Calculated properties

CsMg₄AsP₂ [P4/mmm] was studied in r2SCAN+rVV10 shifted to the HSE06 gap, where its calculated absorption threshold measured from the band-gap energy equals 0.79 eV, its photon energy hν at the 10 per micron onset of direct absorption equals 3.33 eV, its α at 589 nm (direct transitions only) equals 0.00 per μm and its ideal solar cell efficiency η (thickness L = 0.5 μm, direct absorption) equals 9.4 %. SrCuScTe₃ [Cmcm] was studied in r2SCAN+rVV10 shifted to the HSE06 gap, where its calculated absorption threshold measured from the band-gap energy equals 0.34 eV, its photon energy hν at the 10 per micron onset of direct absorption equals 2.13 eV, its α at 589 nm (direct transitions only) equals 8.9 per μm and its ideal solar cell efficiency η (thickness L = 0.5 μm, direct absorption) equals 19.7 %. BaNb₁₀SiO₁₉ [P6₃] was studied in r2SCAN shifted to the HSE06 gap, where its calculated absorption threshold measured from the band-gap energy equals 0.01 eV, its photon energy hν at the 10 per micron onset of direct absorption equals 1.79 eV, its α at 589 nm (direct transitions only) equals 22 per μm and its ideal solar cell efficiency η (thickness L = 0.5 μm, direct absorption) equals 32.6 %. Within r2SCAN shifted to the HSE06 gap, ordered Mg₂Ge₀.₅Si₀.₅ [P4/mmm] is found to have a calculated absorption threshold measured from the band-gap energy of 1.81 eV, a photon energy hν at the 10 per micron onset of direct absorption of 2.48 eV, an α at 589 nm (direct transitions only) of 0.16 per μm and an ideal solar cell efficiency η (thickness L = 0.5 μm, direct absorption) of 1.9 %. KPbRhO₄ [Imma] was studied in r2SCAN shifted to the HSE06 gap, where its calculated absorption threshold measured from the band-gap energy equals 0.06 eV, its photon energy hν at the 10 per micron onset of direct absorption equals 1.82 eV, its α at 589 nm (direct transitions only) equals 44 per μm and its ideal solar cell efficiency η (thickness L = 0.5 μm, direct absorption) equals 28.8 %. K₂CuNbSe₄ [Fddd] was studied in r2SCAN+rVV10 shifted to the HSE06 gap, where its calculated absorption threshold measured from the band-gap energy equals 0.26 eV, its photon energy hν at the 10 per micron onset of direct absorption equals 2.91 eV, its α at 589 nm (direct transitions only) equals 0.00 per μm and its ideal solar cell efficiency η (thickness L = 0.5 μm, direct absorption) equals 7.2 %. Within r2SCAN shifted to the HSE06 gap, RbFeNpN3 [P-1] is found to have a calculated absorption threshold measured from the band-gap energy of 0.00 eV, a photon energy hν at the 10 per micron onset of direct absorption of 1.71 eV, an α at 589 nm (direct transitions only) of 24 per μm and an ideal solar cell efficiency η (thickness L = 0.5 μm, direct absorption) of 29.2 %. RbBaSb [P63/mmc] was studied in r2SCAN+rVV10 shifted to the HSE06 gap, where its calculated absorption threshold measured from the band-gap energy equals 0.43 eV, its photon energy hν at the 10 per micron onset of direct absorption equals 1.92 eV, its α at 589 nm (direct transitions only) equals 13 per μm and its ideal solar cell efficiency η (thickness L = 0.5 μm, direct absorption) equals 19.0 %. Within r2SCAN shifted to the HSE06 gap+SOC, BiCdSe2I [C2/m] is found to have a calculated absorption threshold measured from the band-gap energy of 0.11 eV, a photon energy hν at the 10 per micron onset of direct absorption of 2.06 eV, an α at 589 nm (direct transitions only) of 12 per μm and an ideal solar cell efficiency η (thickness L = 0.5 μm, direct absorption) of 26.9 %. RbNaTlSb [R3m] was studied in r2SCAN+rVV10 shifted to the HSE06 gap, where its calculated absorption threshold measured from the band-gap energy equals 0.42 eV, its photon energy hν at the 10 per micron onset of direct absorption equals 1.46 eV, its α at 589 nm (direct transitions only) equals 27 per μm and its ideal solar cell efficiency η (thickness L = 0.5 μm, direct absorption) equals 20.2 %. GaGeBr3 [Cmcm] was studied in r2SCAN+rVV10 shifted to the HSE06 gap, where its calculated absorption threshold measured from the band-gap energy equals 0.37 eV, its photon energy hν at the 10 per micron onset of direct absorption equals 3.13 eV, its α at 589 nm (direct transitions only) equals 0.00 per μm and its ideal solar cell efficiency η (thickness L = 0.5 μm, direct absorption) equals 6.4 %. Within r2SCAN shifted to the HSE06 gap, alpha-AgGaO₂ is found to have a calculated absorption threshold measured from the band-gap energy of 2.00 eV, a photon energy hν at the 10 per micron onset of direct absorption of 4.51 eV, an α at 589 nm (direct transitions only) of 0.00 per μm and an ideal solar cell efficiency η (thickness L = 0.5 μm, direct absorption) of 0.2 %. RbAuInCl₆ [C2] was studied in r2SCAN+rVV10 shifted to the HSE06 gap, where its calculated absorption threshold measured from the band-gap energy equals 0.10 eV, its photon energy hν at the 10 per micron onset of direct absorption equals 3.50 eV, its α at 589 nm (direct transitions only) equals 0.00 per μm and its ideal solar cell efficiency η (thickness L = 0.5 μm, direct absorption) equals 5.4 %. AgSnAsTe₃ [P2₁/m] was studied in r2SCAN+rVV10 shifted to the HSE06 gap, where its calculated absorption threshold measured from the band-gap energy equals 0.36 eV, its photon energy hν at the 10 per micron onset of direct absorption equals 1.17 eV, its α at 589 nm (direct transitions only) equals 83 per μm and its ideal solar cell efficiency η (thickness L = 0.5 μm, direct absorption) equals 16.7 %. Cs5Nb2S4Cl9 [Immm] was studied in r2SCAN+rVV10 shifted to the HSE06 gap, where its calculated absorption threshold measured from the band-gap energy equals 0.70 eV, its photon energy hν at the 10 per micron onset of direct absorption equals 3.45 eV, its α at 589 nm (direct transitions only) equals 0.00 per μm and its ideal solar cell efficiency η (thickness L = 0.5 μm, direct absorption) equals 2.0 %. Within r2SCAN+rVV10 shifted to the HSE06 gap, Tl₂ZnGeS₄ [I4̄2m] is found to have a calculated absorption threshold measured from the band-gap energy of 1.21 eV, a photon energy hν at the 10 per micron onset of direct absorption of 2.77 eV, an α at 589 nm (direct transitions only) of 0.12 per μm and an ideal solar cell efficiency η (thickness L = 0.5 μm, direct absorption) of 7.5 %. C₂₂H₁₂N₂ [P2₁/c] was studied in r2SCAN+rVV10 shifted to the HSE06 gap, where its calculated absorption threshold measured from the band-gap energy equals 0.28 eV, its photon energy hν at the 10 per micron onset of direct absorption equals 2.66 eV, its α at 589 nm (direct transitions only) equals 0.00 per μm and its ideal solar cell efficiency η (thickness L = 0.5 μm, direct absorption) equals 8.1 %. Within r2SCAN shifted to the HSE06 gap+SOC, Ca₂NAt [P6₃/mmc] is found to have a calculated absorption threshold measured from the band-gap energy of 1.15 eV, a photon energy hν at the 10 per micron onset of direct absorption of 3.26 eV, an α at 589 nm (direct transitions only) of 0.62 per μm and an ideal solar cell efficiency η (thickness L = 0.5 μm, direct absorption) of 14.3 %. Cs₂PdSe₈ [I4₁/acd] was studied in r2SCAN+rVV10 shifted to the HSE06 gap, where its calculated absorption threshold measured from the band-gap energy equals 0.30 eV, its photon energy hν at the 10 per micron onset of direct absorption equals 2.55 eV, its α at 589 nm (direct transitions only) equals 0.019 per μm and its ideal solar cell efficiency η (thickness L = 0.5 μm, direct absorption) equals 13.6 %. La₂(CN₂)NI [Cmmm] was studied in r2SCAN shifted to the HSE06 gap, where its calculated absorption threshold measured from the band-gap energy equals 0.76 eV, its photon energy hν at the 10 per micron onset of direct absorption equals 4.02 eV, its α at 589 nm (direct transitions only) equals 0.00 per μm and its ideal solar cell efficiency η (thickness L = 0.5 μm, direct absorption) equals 1.8 %. FePaOsO₆ [C2/c] was studied in r2SCAN+U shifted to the HSE06 gap, where its calculated absorption threshold measured from the band-gap energy equals 1.66 eV, its photon energy hν at the 10 per micron onset of direct absorption equals 2.85 eV, its α at 589 nm (direct transitions only) equals 0.00 per μm and its ideal solar cell efficiency η (thickness L = 0.5 μm, direct absorption) equals 2.7 %. CoSe [P3̄m1] was studied in r2SCAN+rVV10 shifted to the HSE06 gap, where its calculated absorption threshold measured from the band-gap energy equals 0.06 eV, its photon energy hν at the 10 per micron onset of direct absorption equals 2.16 eV, its α at 589 nm (direct transitions only) equals 3.1 per μm and its ideal solar cell efficiency η (thickness L = 0.5 μm, direct absorption) equals 21.4 %. Within r2SCAN shifted to the HSE06 gap, RbNa₆BiO₆ [R3̄m] is found to have a calculated absorption threshold measured from the band-gap energy of 0.45 eV, a photon energy hν at the 10 per micron onset of direct absorption of 3.56 eV, an α at 589 nm (direct transitions only) of 0.00 per μm and an ideal solar cell efficiency η (thickness L = 0.5 μm, direct absorption) of 3.1 %. ordered Cs₀.₅Rb₀.₅CaP [P4mm] was studied in r2SCAN+rVV10 shifted to the HSE06 gap, where its calculated absorption threshold measured from the band-gap energy equals 0.49 eV, its photon energy hν at the 10 per micron onset of direct absorption equals 2.99 eV, its α at 589 nm (direct transitions only) equals 0.00 per μm and its ideal solar cell efficiency η (thickness L = 0.5 μm, direct absorption) equals 5.8 %.